| Crystal | Symmetry | Case | Method | Remark | Net spin on the atom (in its Voronoi cell) [electrons] |
|---|---|---|---|---|---|
| orthorhombic hafnium oxide (HfO2) | Pca2_1 | F_O-Sc_Hf pair, charge -1, spin 1/2, on the O site with 3 Hf at a mean 2.10 Å, about C1 symmetry, nucleus: Sc with 6 O at 2.11 to 2.36 Å and 1 F at 2.14 Å, part of the defect, 3.89 Å from the atom with the most spin | DD-PBE0 on HSE06 geometries | this charge is never the stable one; the electron may be partly the host's own | 0.007 |
| 4H-silicon carbide | - | B_C-F_i pair, 4H polytype, charge -1, spin 1/2, on the quasi-cubic site of C, about Cs symmetry, nucleus: C with 4 Si at 1.88 to 1.90 Å, 3.04 Å from the atom with the most spin, mean of 2 alike | r²SCAN on HSE06 geometries | this charge is never the stable one | 0.026 |